Within r2SCAN+D3(BJ), monoclinic Ag2CdSiS2Se2 [C2, monoclinic] (+1.6% axial strain along [010] at fixed cross-section) is found to have an electron effective mass of 0.17 m_e. Within rVV10, monoclinic C8H6Te2 [P2_1/c, monoclinic] (external pressure of 0.5 GPa) (remark: doubtful: the result may have an error that comes from the set-up or the analysis) is found to have an electron effective mass of 2.83 m_e. triclinic C4H4Cl2 [P-1, triclinic] (external pressure of 3 GPa) was studied in HSE06+D3, where its electron effective mass equals 0.88 m_e. CdGa4P4Se [Cm] was studied in DFT-PBEsol (remark: doubtful: it relaxed to a cell whose proportions differ from the given one's by over 8%), where its electron effective mass equals 0.10 m_e.